DFT results

gaseous WOCl⁺ (triplet, cation of: chlorooxotungsten) was studied in ωB97X-D3(BJ), where its Hirshfeld charge of the tungsten atom equals 1.09 e, its Hirshfeld charge of the oxygen atom equals -0.15 e, its Hirshfeld charge of the chlorine atom equals 0.06 e, its net Hirshfeld spin population at the W site equals 1.95, its net Hirshfeld spin population at the O site equals -0.05 and its net Hirshfeld spin population at the Cl site equals 0.10. Within ωB97X-D3(BJ), gaseous WO2(OH)(OtBu)⁻ (doublet, anion of: (tert-butoxo)(hydroxo)dioxotungsten) is found to have a Hirshfeld charge of the tungsten atom of 0.61 e, a Hirshfeld charge of each terminal oxygen attached directly to the central tungsten of -0.48 e, a Hirshfeld charge on the OH ligand of -0.30 e, a total Hirshfeld charge of the OC(CH₃)₃ fragment of -0.35 e, a net Hirshfeld spin population at the W site of 0.82 and a Hirshfeld spin population ρ_spin of each single-atom O substituent on the central W of 0.01. Within ωB97X-D3(BJ), gaseous WFCl3⁻ (quartet, anion of: trichlorofluorotungsten) is found to have a Hirshfeld charge of the tungsten atom of 0.30 e, a Hirshfeld charge of the fluorine atom of -0.30 e, a Hirshfeld charge on each Cl atom of -0.34 e, a net Hirshfeld spin population at the W site of 2.65, a net Hirshfeld spin population at the F site of 0.08 and a Hirshfeld spin population per Cl atom of 0.10. Within ωB97X-D3(BJ), gaseous WCl2 (name: tungsten dichloride) (remark: a ground state's spin is unsure) is found to have a Hirshfeld charge of the tungsten atom of 0.38 e, a Hirshfeld charge on each Cl atom of -0.19 e, a net Hirshfeld spin population at the W site of 3.74 and a Hirshfeld spin population per Cl atom of 0.13. Within ωB97X-D3(BJ), gaseous WO2S⁻ (doublet, anion of: dioxosulfidotungsten) is found to have a Hirshfeld charge of the tungsten atom of 0.44 e, a Hirshfeld charge on each O atom of -0.46 e, a Hirshfeld charge of the sulfur atom of -0.52 e, a net Hirshfeld spin population at the W site of 1.01, a Hirshfeld spin population per O atom of 0.00 and a net Hirshfeld spin population at the S site of -0.02. Within ωB97X-D3(BJ), gaseous W(OH)3 (name: trihydroxotungsten) (remark: a ground state's spin is unsure) is found to have a Hirshfeld charge of the tungsten atom of 0.56 e, a Hirshfeld charge per hydroxo ligand of -0.18 e, a net Hirshfeld spin population at the W site of 2.69 and a net Hirshfeld spin on each coordinated OH group of 0.10. Within ωB97X-D3(BJ), gaseous WF5(NHMe) (name: pentafluoro(methylamido)tungsten) is found to have a Hirshfeld charge of the tungsten atom of 0.91 e, a least positive fluorine partial atomic charge (Hirshfeld) of -0.21 e, a most positive F net atomic charge by Hirshfeld partitioning of -0.15 e and a Hirshfeld charge on the methylamido ligand of 0.04 e. gaseous W(CO)(N2) (name: carbonyl(dinitrogen)tungsten) was studied in ωB97X-D3(BJ) (remark: a ground state's spin is unsure), where its Hirshfeld charge of the tungsten atom equals 0.12 e, its total Hirshfeld charge of the carbon monoxide ligand equals -0.15 e, its Hirshfeld charge on the dinitrogen ligand equals 0.03 e, its net Hirshfeld spin population at the W site equals 3.73, its Hirshfeld spin on the bound CO equals 0.05 and its Hirshfeld spin population on the dinitrogen ligand equals 0.23. gaseous WO2⁻ (doublet, anion of: tungsten dioxide) was studied in ωB97X-D3(BJ), where its Hirshfeld charge of the tungsten atom equals -0.05 e, its Hirshfeld charge on each O atom equals -0.47 e, its net Hirshfeld spin population at the W site equals 0.94 and its Hirshfeld spin population per O atom equals 0.03. gaseous W(C2H4)(CO)5 (name: pentacarbonyl(ethylene)tungsten) was studied in ωB97X-D3(BJ), where its Hirshfeld charge of the tungsten atom equals 0.04 e, its Hirshfeld fragment charge q(C2H4) equals 0.03 e, its lowest Hirshfeld charge on any carbonyl ligand equals -0.04 e and its max. signed Hirshfeld charge on one CO ligand equals 0.00 e. Within ωB97X-D3(BJ), gaseous WCl5(AsH3)⁺ (singlet, cation of: (arsine)pentachlorotungsten) is found to have a Hirshfeld charge of the tungsten atom of 0.55 e, a least positive chlorine partial atomic charge (Hirshfeld) of -0.01 e, a most positive Cl net atomic charge by Hirshfeld partitioning of 0.07 e and a Hirshfeld charge on the arsine ligand of 0.41 e. Within ωB97X-D3(BJ), gaseous WF2 (name: tungsten difluoride) (remark: a ground state's spin is unsure) is found to have a Hirshfeld charge of the tungsten atom of 0.36 e, a Hirshfeld charge on each F atom of -0.18 e, a net Hirshfeld spin population at the W site of 2.02 and a Hirshfeld spin population per F atom of -0.01. Within ωB97X-D3(BJ), gaseous WCl3(OH) (name: trichloro(hydroxo)tungsten) is found to have a Hirshfeld charge of the tungsten atom of 0.55 e, a least positive chlorine partial atomic charge (Hirshfeld) of -0.17 e, a most positive Cl net atomic charge by Hirshfeld partitioning of -0.14 e, a Hirshfeld charge on the OH ligand of -0.10 e, a net Hirshfeld spin population at the W site of 1.52 and a lowest Hirshfeld spin population on a single Cl atom of 0.11. Within ωB97X-D3(BJ), gaseous WFCl2⁻ (quintet, anion of: dichlorofluorotungsten) (remark: a ground state's spin is unsure) is found to have a Hirshfeld charge of the tungsten atom of 0.13 e, a Hirshfeld charge of the fluorine atom of -0.35 e, a least positive chlorine partial atomic charge (Hirshfeld) of -0.41 e, a most positive Cl net atomic charge by Hirshfeld partitioning of -0.37 e, a net Hirshfeld spin population at the W site of 3.57 and a net Hirshfeld spin population at the F site of 0.13. gaseous WCl5(OiPr)⁺ (doublet, cation of: pentachloro(isopropoxo)tungsten) was studied in ωB97X-D3(BJ) (remark: the ion is at best metastable), where its Hirshfeld charge of the tungsten atom equals 0.65 e, its least positive chlorine partial atomic charge (Hirshfeld) equals -0.03 e, its most positive Cl net atomic charge by Hirshfeld partitioning equals 0.07 e, its Hirshfeld charge on the isopropoxide ligand equals 0.26 e, its net Hirshfeld spin population at the W site equals 0.01 and its lowest Hirshfeld spin population on a single Cl atom equals 0.00. gaseous WCl3Br⁺ (doublet, cation of: bromotrichlorotungsten) was studied in ωB97X-D3(BJ), where its Hirshfeld charge of the tungsten atom equals 0.62 e, its Hirshfeld charge on each Cl atom equals 0.08 e, its Hirshfeld charge of the bromine atom equals 0.15 e, its net Hirshfeld spin population at the W site equals 0.71, its Hirshfeld spin population per Cl atom equals 0.07 and its net Hirshfeld spin population at the Br site equals 0.08.